DFT results

P6_3/mmc Ti(10-10)/Pnma InSbS3(001) interface
functional: r2SCAN+rVV10
shortest distance across: 2.35 Å
interface dipole: -0.479 eV

L12 ScGa3 (Pm-3m)
functional: DFT-r2SCAN
bulk modulus: 83 GPa

I4_1/a CaMoO4(001)/C2/c BiVO4(010) interface
functional: r2SCAN+rVV10
work of separation: 1.32 J/m²
shortest distance across: 2.46 Å
interface dipole: -0.591 eV

F-43m CuI(110) on Pnma P2O5(100)
functional: r2SCAN+rVV10 with HSE06 band edges
valence offset (film less substrate): 5.36 eV
conduction offset (film less substrate): 0.311 eV

P4_2/mnm IrO2(101)/P6/mmm ThIr5(10-10) interface
functional: r2SCAN+rVV10
work of separation: 4.06 J/m²
shortest distance across: 2.12 Å
contact potential: 1.91 eV

Fm-3m Ag(111)/Fm-3m YH2(111) interface
functional: r2SCAN+rVV10
work of separation: 1.60 J/m²
shortest distance across: 2.37 Å
contact potential: 1.77 eV

WSi2N4 on HfSe3
functional: r2SCAN+rVV10 with HSE06 band edges
remark: this method failed a lab check: barrier for holes
hole barrier from the lower sheet into the upper: 0.0171 eV

Pnma GeSe(001) on I41/a CaWO4(001)
functional: r2SCAN+rVV10 with HSE06 band edges
valence offset (film less substrate): 3.41 eV
conduction offset (film less substrate): -0.841 eV